Relaxed structures from a DFT study of a Si vacancy near the interface of Si3N4 on Si(111)

They can include metastable forms and reference structures, such as a clean host or a free molecule. Learned potentials proposed many of the starting structures, and made any amorphous part.

A periodic cell (H50N166Si343, charge -1, net moment 1 μB), relaxed in HSE06:
559
Lattice="11.5491 13.3358 0 -11.5491 13.3358 0 -0.9832 0.6514 26.3475" pbc="T T T"
Si 1.601 3.382 0.492
Si -4.125 6.499 0.451
Si -0.412 6.681 0.466
Si 1.597 16.715 0.507
Si -4.13 19.824 0.466
Si -0.429 20.006 0.496
Si 3.603 6.912 0.573
Si 3.596 20.249 0.57
Si -5.869 10.2 0.711
Si 1.774 10.175 0.661
Si 5.681 10.194 0.716
Si -0.333 13.643 0.737
Si 11.216 13.642 0.72
Si -6.278 16.927 0.706
Si 5.272 16.929 0.706
Si 1.769 23.507 0.657
Si -8.067 13.515 0.763
Si 3.484 13.517 0.775
Si -2.235 10.231 0.936
Si -2.241 23.556 0.934
Si -2.214 3.382 0.991
Si -2.217 16.711 1.009
Si 7.48 13.512 1.144
Si 1.631 5.68 1.186
Si -4.074 13.52 1.158
Si 1.625 19.011 1.202
Si -0.239 8.992 1.271
Si -0.246 22.32 1.274
Si -4.082 8.847 1.395
Si 7.465 8.834 1.403
Si -7.874 9.09 1.45
Si 3.677 9.091 1.459
Si -9.984 12.388 1.485
Si 1.568 12.391 1.499
Si 5.46 12.394 1.549
Si -6.114 19.082 1.546
Si 5.434 19.092 1.526
Si -2.232 5.661 1.587
Si -6.093 12.397 1.55
Si -8.073 15.711 1.565
Si 3.478 15.714 1.575
Si -4.298 15.812 1.632
Si 7.254 15.805 1.603
Si -2.255 18.979 1.638
Si -0.235 2.404 1.71
Si -0.237 15.739 1.732
Si -2.128 12.419 1.809
Si 9.424 12.412 1.794
Si 1.643 5.685 3.666
Si -0.236 9.009 3.727
Si 1.629 19.008 3.685
Si -0.255 22.321 3.727
Si -4.118 8.981 3.8
Si 3.624 9.042 3.822
Si 7.427 8.96 3.807
Si 3.616 22.371 3.808
Si -2.225 5.713 3.924
Si -9.942 12.378 3.856
Si -6.087 12.4 3.893
Si 1.616 12.389 3.872
Si 5.47 12.399 3.891
Si -8.018 15.712 3.909
Si 3.536 15.717 3.921
Si 7.368 15.748 3.941
Si -6.065 19.059 3.918
Si 5.485 19.077 3.89
Si -0.266 2.374 4.019
Si -4.194 15.749 3.976
Si -0.272 15.707 4.043
Si -2.279 19.002 4.006
Si -2.142 12.389 4.092
Si 9.407 12.377 4.076
Si 1.681 7.896 4.547
Si 1.672 21.224 4.539
Si -0.263 4.626 4.64
Si 3.531 4.605 4.632
Si -2.166 7.948 4.624
Si -4.145 11.249 4.615
Si 7.406 11.232 4.603
Si -7.998 11.251 4.598
Si 3.558 11.262 4.619
Si 3.539 17.948 4.641
Si -2.18 21.254 4.646
Si -6.041 7.948 4.679
Si 5.505 7.935 4.698
Si -0.232 11.206 4.696
Si -9.903 14.577 4.734
Si -6.095 14.614 4.721
Si 5.469 14.615 4.711
Si 9.312 14.629 4.742
Si -0.278 17.951 4.686
Si 7.394 17.956 4.71
Si -0.239 24.524 4.681
Si -2.245 14.635 4.777
Si 1.651 14.586 4.756
Si -4.23 17.908 4.874
Si 1.685 7.894 6.946
Si -7.993 11.226 6.935
Si 1.661 21.216 6.932
Si -0.319 4.611 7
Si 3.511 4.57 7.014
Si -6.052 7.947 7.031
Si -2.19 7.945 6.989
Si -4.162 11.293 6.994
Si -0.252 11.267 7.036
Si 3.574 11.264 6.964
Si 7.389 11.259 6.979
Si 3.544 17.927 7.029
Si -2.219 21.227 7.01
Si -0.266 24.576 7.019
Si 5.49 7.926 7.052
Si -9.9 14.59 7.076
Si -6.103 14.595 7.072
Si -2.253 14.614 7.127
Si 1.651 14.6 7.101
Si 5.491 14.614 7.061
Si 9.313 14.608 7.089
Si -0.335 17.92 7.055
Si 7.403 17.948 7.054
Si -4.315 17.84 7.291
Si 1.674 10.133 7.726
Si -2.22 10.18 7.72
Si 1.661 23.447 7.707
Si -2.226 23.478 7.716
Si 1.576 3.508 7.813
Si -4.127 6.837 7.791
Si -0.255 6.826 7.756
Si 3.586 6.773 7.828
Si -6.069 10.177 7.798
Si 5.479 10.166 7.809
Si -7.981 13.407 7.767
Si 3.59 13.463 7.804
Si -0.263 20.141 7.774
Si 3.585 20.137 7.804
Si -0.287 26.828 7.824
Si -2.23 3.492 7.853
Si -4.188 13.503 7.911
Si -0.29 13.51 7.857
Si 7.388 13.476 7.864
Si -2.274 16.813 7.942
Si 1.608 16.839 7.864
Si 5.497 16.841 7.862
Si -4.164 20.123 7.85
Si -6.347 16.685 8.15
Si -2.203 10.204 10.043
Si 1.699 10.166 10.05
Si -2.196 23.516 10.037
Si 1.705 23.538 10.025
Si -4.129 6.834 10.14
Si -0.222 6.821 10.103
Si -7.882 13.542 10.087
Si 3.625 13.462 10.138
Si -0.23 20.162 10.12
Si -2.174 3.482 10.227
Si 1.733 3.52 10.171
Si 3.694 6.724 10.203
Si -6.053 10.207 10.161
Si 5.496 10.176 10.173
Si -11.798 13.556 10.192
Si -0.265 13.556 10.229
Si 5.575 16.847 10.248
Si 1.637 16.852 10.24
Si -4.149 20.149 10.192
Si 3.624 20.126 10.173
Si 7.401 13.481 10.258
Si -4.167 13.597 10.314
Si -2.263 16.795 10.313
Si -7.628 15.882 10.464
Si -0.255 9.084 10.711
Si -0.236 22.432 10.71
Si -7.984 9.036 10.831
Si 3.572 8.986 10.836
Si -4.103 9.075 10.833
Si -9.822 12.439 10.833
Si 3.616 15.696 10.835
Si -4.095 22.398 10.847
Si -2.182 5.742 10.862
Si -2.206 12.404 10.887
Si 1.688 12.389 10.878
Si 9.383 12.373 10.873
Si -2.183 19.074 10.88
Si 1.705 5.749 10.986
Si 1.686 19.093 11.014
Si -0.219 2.451 11.079
Si -6.071 12.395 11.088
Si 5.474 12.358 11.111
Si -0.294 15.786 11.137
Si 5.554 19.064 11.103
Si 7.472 15.685 11.155
Si -4.254 15.83 11.234
Si -5.935 18.948 11.16
Si -7.762 15.795 12.894
Si -0.273 9.087 12.999
Si -0.269 22.436 12.997
Si 3.619 15.697 13.133
Si 3.481 22.398 13.145
Si -2.18 5.806 13.183
Si 3.489 9.043 13.15
Si -4.147 9.093 13.152
Si -2.166 12.364 13.209
Si 9.392 12.358 13.194
Si -9.852 12.471 13.161
Si 1.674 12.455 13.214
Si -2.184 19.149 13.2
Si -4.138 22.434 13.159
Si 1.797 5.806 13.376
Si 1.78 19.15 13.403
Si -0.244 2.579 13.508
Si 5.407 12.325 13.548
Si -6.143 12.352 13.522
Si 5.603 19.08 13.549
Si 7.499 15.648 13.633
Si -4.018 15.651 13.64
Si -0.284 15.908 13.566
Si -5.908 19.107 13.568
Si -9.76 14.761 13.84
Si -2.178 8.049 13.868
Si -0.2 11.261 13.888
Si -2.171 21.394 13.874
Si -0.178 24.617 13.868
Si -6.109 8.105 13.993
Si 5.457 8.111 14.009
Si -4.102 11.266 14.001
Si 7.464 11.265 14.011
Si 1.683 14.708 14.031
Si -7.847 17.843 14.044
Si 1.537 8.064 14.064
Si 3.654 17.827 14.088
Si 1.536 21.413 14.068
Si -0.23 5.04 14.187
Si -8.143 11.145 14.159
Si 3.395 11.123 14.167
Si -0.245 18.376 14.212
Si -3.902 4.661 14.327
Si -1.999 14.41 14.318
Si 9.577 14.41 14.282
Si -6.163 14.597 14.285
Si 5.341 14.558 14.334
Si -3.893 17.994 14.357
H -3.94 11.066 15.473
H 7.65 11.082 15.483
N -1.868 8.216 15.59
N -6.164 8.71 15.616
N 5.417 8.763 15.616
N 0.152 11.219 15.628
N -9.489 14.801 15.563
N -7.979 17.226 15.643
N -1.86 21.568 15.592
N 0.159 24.574 15.607
N 1.981 14.784 15.738
N 3.547 17.221 15.692
N -0.536 5.872 15.806
N 1.042 8.431 15.788
N -8.541 10.473 15.804
N 3.006 10.462 15.812
H -4.371 15.47 15.802
H 7.115 15.48 15.797
N -0.532 19.216 15.829
N 1.043 21.781 15.79
N -1.679 13.58 15.872
N 9.862 13.593 15.851
N -3.451 4.807 16.024
H -2.172 9.111 15.959
N -6.715 14.595 16.023
H -2.157 22.466 15.96
H -9.87 14.047 16.131
N 4.804 14.579 16.065
N -3.432 18.146 16.053
H -5.407 8.376 16.205
H 6.202 8.474 16.192
Si -8.152 15.591 16.243
Si -0.418 7.615 16.302
Si 1.335 10.106 16.315
Si 3.363 15.582 16.306
Si -0.415 20.961 16.307
Si 1.335 23.458 16.305
H 1.552 14.121 16.384
Si -1.827 5.015 16.624
Si -7.243 9.588 16.621
Si 4.314 9.594 16.626
Si -0.564 25.747 16.649
H -0.294 3.189 16.66
Si -0.573 12.392 16.666
H -0.276 16.522 16.686
Si -1.813 18.35 16.655
N -1.265 3.398 16.849
N -4.34 15.574 16.815
N 7.179 15.584 16.807
N -1.246 16.735 16.877
Si -2.767 13.368 17.205
Si 8.781 13.371 17.194
Si -7.502 17.724 17.246
N -4.489 13.013 17.27
N 7.058 13.018 17.277
Si -4.417 17.269 17.263
Si 7.118 17.279 17.255
Si 4.04 17.731 17.281
Si -5.578 14.494 17.35
Si 5.961 14.494 17.376
H 3.251 7.638 17.498
H -3.362 7.897 17.531
N -5.9 17.921 17.503
N 5.645 17.948 17.507
H 3.232 20.982 17.506
H -3.348 21.22 17.537
H 2.021 5.446 17.643
H -8.015 12.425 17.582
H 3.526 12.426 17.588
N -6.319 10.575 17.681
N 5.23 10.581 17.69
N -1.867 11.91 17.677
N 0.663 13.049 17.734
N -10.853 13.063 17.687
H 2.011 18.774 17.668
N -1.856 25.257 17.665
N 3.68 8.513 17.783
N -8.278 16.197 17.84
N 3.667 21.855 17.788
N 3.275 16.212 17.889
N 2.958 5.52 18.018
N -0.7 8.161 18.039
N 1.004 10.397 18.02
Si -4.924 11.51 18.037
Si 6.625 11.514 18.046
N 2.947 18.864 18.042
N -0.695 21.503 18.041
N 0.993 23.753 18.009
N -1.974 5.822 18.141
H -11.116 13.951 18.101
H 0.315 13.877 18.209
N -1.955 19.155 18.173
Si -1.899 2.724 18.281
Si -1.891 16.052 18.298
Si -2.269 7.448 18.384
N -2.146 14.376 18.447
N 9.393 14.386 18.431
Si -2.257 20.78 18.398
N -3.69 10.364 18.532
N 7.865 10.369 18.53
N -8.315 12.157 18.512
N 3.229 12.156 18.519
N -3.367 3.622 18.638
Si -9.983 11.945 18.695
Si 1.564 11.93 18.711
N -3.358 16.953 18.652
H -1.474 5.387 18.906
H -1.467 18.719 18.945
Si 0.095 9.339 19.035
N -6.407 14.768 18.991
N 5.142 14.771 19.017
Si 0.097 22.687 19.03
Si -2.298 11.216 19.144
Si -2.291 24.56 19.135
H 0.151 3.53 19.156
Si -7.083 11.158 19.18
Si 4.464 11.159 19.186
H 0.157 16.852 19.18
Si -7.109 8.387 19.297
Si 4.449 8.385 19.294
N -0.594 2.904 19.428
N -5.417 8.116 19.372
Si -7.776 15.893 19.412
N -5.409 21.454 19.374
N -5.648 12.067 19.484
N 5.9 12.068 19.493
H -4.211 14.416 19.539
H 7.338 14.422 19.545
Si 3.773 15.896 19.452
N -0.589 16.227 19.452
Si 3.092 5.575 19.728
Si -4.199 9.254 19.674
Si -4.19 22.593 19.674
Si 3.083 18.916 19.751
Si -2.854 14.005 19.949
Si 8.698 14.009 19.938
H -9.896 15.057 19.911
H 1.654 15.063 19.926
N -3.07 7.781 19.986
N -1.197 10.154 20.008
N -3.062 21.121 19.994
N -1.195 23.497 20.005
N 3.713 7.126 20.136
N 3.706 20.469 20.147
Si -3.752 4.179 20.172
Si -5.958 13.59 20.156
Si 5.588 13.586 20.171
N -7.473 17.495 20.25
Si -3.748 17.515 20.182
N -4.935 5.417 20.296
N -7.417 9.817 20.265
N 4.132 9.812 20.266
N -2.949 12.329 20.32
N 8.604 12.334 20.312
N 4.072 17.5 20.274
N -4.932 18.753 20.294
N 1.192 22.344 20.345
N 1.189 8.996 20.353
N -10.04 11.97 20.432
N 1.513 11.959 20.445
N 1.54 6.102 20.53
Si -4.714 7.017 20.47
N -9.095 15.327 20.474
N 2.452 15.323 20.498
N 1.531 19.443 20.548
Si -4.707 20.353 20.473
Si 2.212 7.684 20.826
H -2.463 7.885 20.805
Si 2.203 21.028 20.832
H -2.461 21.226 20.816
N -2.261 4.526 20.934
Si -1.172 3.162 20.999
Si -1.173 16.492 21.018
N -2.259 17.859 20.95
N -4.342 9.932 21.212
N 7.211 9.936 21.212
N -2.376 15.152 21.164
N 9.178 15.156 21.153
N -4.771 16.578 21.234
N 6.779 16.575 21.228
Si -6.038 17.749 21.215
Si 5.514 17.75 21.224
N -7.172 12.961 21.251
N 4.376 12.956 21.265
Si 1.365 10.48 21.372
Si 1.363 23.828 21.363
Si -8.776 12.517 21.602
Si 2.772 12.508 21.618
N -4.977 13.997 21.56
N 6.576 13.991 21.568
Si -3.804 11.544 21.709
Si 7.746 11.549 21.706
N 0.335 3.914 21.783
Si -1.332 10.097 21.784
N 0.334 17.25 21.803
Si -1.332 23.434 21.782
Si 0.67 5.573 21.898
Si 0.666 18.91 21.918
Si 3.771 9.645 22.03
Si -7.783 9.653 22.029
Si -3.937 15.299 21.975
Si 7.617 15.299 21.969
N -5.016 7.355 22.143
N -5.008 20.69 22.146
Si -9.465 15.307 22.192
Si 2.08 15.299 22.211
N -8.806 10.944 22.325
N 2.745 10.932 22.336
N 2.731 8.257 22.375
N 2.719 21.605 22.38
Si -2.113 5.038 22.524
N -0.832 6.205 22.524
Si -4.947 8.978 22.541
N 0.152 10.431 22.52
Si -2.116 18.37 22.54
N -0.837 19.538 22.548
Si -4.94 22.314 22.541
N 0.153 23.767 22.516
N -2.425 11.162 22.599
Si -6.057 13.142 22.559
Si 5.494 13.139 22.57
N -2.424 24.501 22.595
N -9.116 13.687 22.749
N -1.935 8.694 22.756
N 2.43 13.677 22.766
N -1.935 22.032 22.763
N -6.357 18.322 22.866
N 5.196 18.319 22.872
N -5.016 11.894 22.995
N 6.536 11.891 23.001
H 2.609 5.486 23.102
N -6.47 9.556 23.058
N 5.085 9.552 23.058
H 2.609 18.829 23.115
N -10.938 15.263 23.182
N 0.607 15.257 23.198
N -8.212 16.035 23.244
N -3.485 5.514 23.32
N 1.689 5.884 23.279
N 3.337 16.028 23.255
N -3.489 18.844 23.334
N 1.689 19.224 23.292
N -1.595 3.614 23.402
Si -5.084 6.112 23.387
N -1.6 16.944 23.416
Si -5.087 19.446 23.391
Si 0.102 3.526 23.486
Si 0.098 16.858 23.502
Si -1.064 7.473 23.653
N -3.74 15.238 23.674
N 7.815 15.241 23.667
Si -1.073 20.81 23.673
Si 1.973 7.541 23.774
Si -2.644 9.918 23.785
Si 1.968 20.883 23.778
Si -2.643 23.26 23.786
N -6.585 13.908 24.003
N 4.967 13.907 24.011
Si -8.25 14.417 24.016
Si 3.301 14.412 24.029
Si -7.151 17.191 24.002
Si 4.4 17.186 24.005
N 0.426 8.205 24.134
N -4.264 9.537 24.073
Si -5.603 10.659 24.063
Si 5.949 10.655 24.066
N 0.42 21.543 24.143
N -4.259 22.872 24.074
Si 0.185 9.939 24.179
Si 0.184 23.278 24.176
Si -2.42 2.671 24.584
Si -5.195 14.862 24.563
Si 6.362 14.862 24.558
Si -2.428 16.002 24.598
N -1.383 10.155 24.909
Si -10.956 15.049 24.89
Si 0.59 15.045 24.906
N -5.952 16.318 24.881
N 5.607 16.319 24.878
N -1.382 23.5 24.908
Si -3.193 5.702 25.003
H 3.896 7.971 24.976
H -9.533 11.19 24.975
H 2.015 11.188 24.974
Si -3.201 19.032 25.018
H 3.892 21.308 24.98
N -4.814 6.45 25.15
N -1.866 6.873 25.131
N 0.632 3.488 25.159
N 2.958 7.642 25.177
H 4.953 12.245 25.225
H -6.604 12.25 25.218
N 0.629 16.821 25.174
H -5.273 16.989 25.233
H 6.289 16.992 25.22
N -4.821 19.781 25.161
N -1.877 20.205 25.155
N 2.953 20.982 25.178
N -1.194 1.471 25.344
N 1.122 10.823 25.274
H -1.423 11.076 25.324
H -8.172 18.903 25.324
H 3.365 18.892 25.323
N 1.122 24.159 25.271
H -1.42 24.421 25.324
N -6.483 11.25 25.378
N 5.069 11.244 25.382
N -9.386 14.325 25.372
N 2.163 14.324 25.385
N -1.198 14.804 25.36
N -7.669 18.028 25.393
N 3.879 18.023 25.394
N -3.009 4.036 25.592
H -3.887 13.334 25.622
H 7.663 13.319 25.605
N -3.014 17.367 25.609
H 8.133 11.248 25.842
H -3.406 11.267 25.845
N -4.487 14.107 25.874
N 7.069 14.096 25.862
